First-principles data

## BaZnBiAs [I4/mmm], (101) surface
r2SCAN+rVV10 results
remark: perhaps lowered by a distortion
E_surf: 0.61 J m-2

## monoclinic samarium magnesium platinum oxide (Sm2MgPtO6) [P2_1/c, monoclinic], (10-1) face
r2SCAN results
E_surf: 1.80 J m-2

## orthorhombic Ta7Mo5 intermetallic [Cmmm, orthorhombic], (150) face
r2SCAN results
E_surf: 3.04 J m-2

## SbS2 [P21], (11-1) surface
r2SCAN+rVV10 results
E_surf: 0.30 J m-2

## orthorhombic ZnSnN2 [Pna21], (100) surface
r2SCAN results
E_surf: 1.65 J m-2

## monoclinic ZnCu2SiTeS3(010) slab [Cm, monoclinic]
r2SCAN results
E_surf: 0.48 J m-2

## orthorhombic Zr2Pd2Au intermetallic [Cmcm, orthorhombic], (110) face
r2SCAN results
E_surf: 1.69 J m-2

## tetragonal magnesium cadmium zinc selenide (Mg2CdZnSe4) [I-42m, tetragonal], (110) face
r2SCAN+rVV10 results
E_surf: 0.57 J m-2

## rhombohedral MoPd3 intermetallic [R-3m, rhombohedral], (0001) face
r2SCAN results
E_surf: 1.40 J m-2

## SrYCuS3 [Pnma], (012) surface
r2SCAN+rVV10 results
E_surf: 0.87 J m-2

## rhombohedral Sn5Te4S(11-20) slab [R3m, rhombohedral]
r2SCAN+rVV10 results
E_surf: 0.44 J m-2

## monoclinic Sn2Mg2As3P(11-1) slab [C2, monoclinic]
r2SCAN+rVV10 results
E_surf: 0.80 J m-2

## monoclinic SrSnP2O8(10-1) slab [C2/c, monoclinic]
r2SCAN results
E_surf: 0.95 J m-2

## Pb2Te3 [C2/c], (11-1) surface
r2SCAN+rVV10 results
E_surf: 0.31 J m-2

## monoclinic tetrafluorodiborane(110) slab [P2_1/c, monoclinic]
r2SCAN+rVV10 results
E_surf: 0.17 J m-2

## cubic LaYAl4 intermetallic [F-43m, cubic], (211) face
r2SCAN results
E_surf: 1.26 J m-2

## Mg2Pd3In [R-3m], (11-20) surface
r2SCAN results
E_surf: 0.93 J m-2

## orthorhombic Mg2Pd5Al intermetallic [Pbam, orthorhombic], (201) face
r2SCAN results
E_surf: 1.49 J m-2

## DyMgPd [P-62m], (0001) surface
r2SCAN results
E_surf: 1.13 J m-2

## tetragonal calcium ferrate(VI) [I4_1/a, tetragonal], (121) face
r2SCAN results
E_surf: 1.03 J m-2

## spinel In5CuS8(210) slab
r2SCAN results
E_surf: 0.46 J m-2

## tetragonal palladium aluminum antimonide (Pd5AlSb) [P4/mmm, tetragonal], (100) face
r2SCAN results
E_surf: 1.31 J m-2

## monoclinic barium tin sulfide (BaSn3S4) [P2_1/c, monoclinic], (110) face
r2SCAN+rVV10 results
E_surf: 0.36 J m-2

## BaGe6N8 [Imm2], (310) surface
r2SCAN results
E_surf: 1.75 J m-2

## orthorhombic barium zinc oxide (Ba3ZnO4) [Cmc2_1, orthorhombic], (130) face
r2SCAN results
E_surf: 0.52 J m-2

## Ag2CdGeS4 [I-4], (101) surface
r2SCAN results
E_surf: 0.38 J m-2

## PdGe2 [Pnnm], (110) surface
r2SCAN+rVV10 results
E_surf: 1.07 J m-2

## orthorhombic holmium aluminum germanide (HoAlGe) [Cmcm, orthorhombic], (001) face
r2SCAN+rVV10 results
E_surf: 1.39 J m-2

## hexagonal Ni3InGa2 intermetallic [P6/mmm, hexagonal], (20-21) face, nonmagnetic calculation
PBEsol results
E_surf: 1.61 J m-2

## monoclinic cesium ruthenium oxide (Cs4RuO5) [C2, monoclinic], (110) face
r2SCAN results
remark: may be polar
E_surf: 0.32 J m-2

## rhombohedral Fe7Co intermetallic [R-3m, rhombohedral], (10-17) face
r2SCAN results
E_surf: 2.66 J m-2

## GeSiSe3 [C2/m], (20-1) surface
r2SCAN+rVV10 results
E_surf: 0.29 J m-2